Calculated properties

orthorhombic AgMg3Li in Cmcm by DFT (r2SCAN) -> mean atomic volume 19.1 Å³ per atom
monoclinic V2O4H in Pm by r²SCAN+U -> V 3d orbital occupancy per atom 3.0, band center ε_3d − E_VBM of occupied V states -3.08 eV, O 2p orbital occupancy per atom 4.9, band center ε_2p − E_VBM of occupied O states -4.54 eV, H 1s orbital occupancy per atom 0.3, band center ε_1s − E_VBM of occupied H states -7.99 eV
Cs2EuF5 in C2/m by DFT (r2SCAN) -> m_e* along b 14 mₑ
monoclinic Sr2SiTe2S2 in P2_1/m by r²SCAN+rVV10 -> mean Bader charge on strontium atoms 1.54 e, mean Bader charge on silicon atoms 1.87 e, mean Bader charge on tellurium atoms -1.01 e, mean Bader charge on sulfur atoms -1.46 e
tetragonal Ag4Mg8Sr in I4/mmm by DFT (r2SCAN) -> unscreened free-carrier plasma energy ħω_p 5.20 eV, energy of the lowest-lying plasmon 9.43 eV, negative of the ratio of the real to the imaginary part of the permittivity at 633 nm 1.9, solar absorptance of an opaque sample 18 %, visible light transmission (VLT) through a 10 nm film 38 %, width of the hyperbolic frequency range 0.00 eV
dolomite-type BaTiB2O6 by hybrid DFT (HSE06) -> calculated smallest direct gap 4.24 eV, calculated E_g (with SOC) 4.24 eV
tetragonal Ir4Ru4Ni in I4/mmm by DFT (r2SCAN) -> CIELAB lightness L* 90, CIELAB red-green coordinate a* 0.00, b* 2, chroma C* 2
tetragonal Ga6PdY in P4/mmm by DFT (r2SCAN) (remark: metallic, and in good metals electrons carry most of the heat) -> ratio of bulk modulus to shear modulus 4.69, longitudinal elastic wave velocity (v_l) 4.05 km/s, sound velocity v_T (shear mode) 1.65 km/s, average sound velocity 1.87 km/s, Debye temperature 211 K, minimum lattice contribution to the thermal conductivity 0.59 W/m-K
monoclinic VCrMnSe4 in Cm by DFT (r2SCAN) -> electronic density of states at the Fermi level N(E_F) 0.34 per eV per atom
orthorhombic NiDySi2 in Cmcm by DFT (r2SCAN) -> unscreened free-carrier plasma energy ħω_p 4.85 eV, lowest principal unscreened plasma frequency 3.94 eV, energy of the lowest-lying plasmon 17.22 eV, solar absorptance of an opaque sample 46 %, visible light transmission (VLT) through a 10 nm film 27 %, width of the hyperbolic frequency range 0.00 eV
monoclinic AlPd6Fe3 in P2_1/m by DFT (r2SCAN) -> electronic density of states at the Fermi level N(E_F) 0.44 per eV per atom
monoclinic Nb2TaSc3C6 in C2/m by DFT (r2SCAN) -> 400–700 nm absorption cross section per volume of a sphere in water in the small-particle limit 17 μm²/μm³, 700–1350 nm absorption cross section per volume of a sphere in water in the small-particle limit 6.2 μm²/μm³